Computed values

## ScY4La4(100) surface [I4/mmm], 10.6 Å thick film
r2SCAN results
surface energy σ: 1.02 J/m2

## Mo3V3Si2 [R32]
LDA results
D(E) averaged from about 0.4 eV below to about 0.4 eV above EF: 0.522 states/eV per atom

## La6CSb2 [Fm-3m]
HSE06 results
D(E) averaged from about 0.2 eV below to about 0.2 eV above EF: 0.950 states/eV per atom

## Sn8GaAlAg6Sr4 [I-42m]
OFR2 results
remark: doubtful: it includes the strain energy of another functional's geometry
mixing energy relative to Sr2Ag3AlSn4 and Sr2Ag3GaSn4 in the P-4m2 structure: 0.197 meV/atom

## Ba2Se3(110) surface [I4_1md], 8.6 Å thick film
PBEsol results
surface energy σ: 0.39 J/m2

## Y3C(010) surface [Immm], 7.4 Å thick film
r²SCAN+SOC results
electron work function: 2.64 eV

## Ni2ZrSi2 [I4/mmm], In_Ni defect, on 1 of 10 sublattice sites
HSE06 results
ΔE_sub: 2.64 eV

## TiMn12 [C2/m], neutral Mn vacancy (12-fold site), 26-atom cell, Ti-rich
PET-OMat-S (machine-learned potential) results
energy of formation: 1.77 eV